Simulation summary

| Crystal | Space group | Method | Result |
|---|---|---|---|
| AgV₂S₄ | C2/m, #12 | r²SCAN | bulk modulus 65 GPa |
| NbV₂Mo₆ | P1̄, #2 | r²SCAN | reflectance (450 nm) 57 %; reflectance (550 nm) 60 %; reflectance (633 nm) 61 %; reflectance (650 nm) 62 % |
| Nb3W5 | Im-3m | r²SCAN | shear modulus 103 GPa; Young's modulus 273 GPa; Poisson ratio 0.33; density 15 g/cm³; hydrostatic bulk modulus 266 GPa; universal anisotropy index 0.25 |
| RbK₂NpBr₆ | P2₁/c, #14 | r2SCAN+U | formation energy -1.99 eV/atom |
| La₅RuSn₂ | Pbam, #55 | r²SCAN | permittivity at 633 nm (ε1) 4.4; permittivity at 633 nm (ε2) 18 |
| FrLi₃S₂ | C2/m, #12 | r²SCAN | nearest neighbours (Li–S) 2.29 Å; nearest neighbours (Fr–Li) 3.60 Å |
| Li₂CaPbCl₆ | R3, #146 | r2SCAN shifted to the HSE06 gap | onset of direct absorption at 1 per μm 5.15 eV; calculated onset above band gap 0.01 eV; onset of direct absorption at 10 per μm 5.52 eV; direct absorption at 589 nm 0.00 per μm; efficiency of an ideal solar cell 0.5 μm thick by direct absorption 0.0 % |
| RbGdZnTe₃ | Cmcm, #63 | r2SCAN+rVV10 | elastic constant (C44) 3.3 GPa; elastic constant (C55) 18.9 GPa; elastic constant (C66) 16.8 GPa |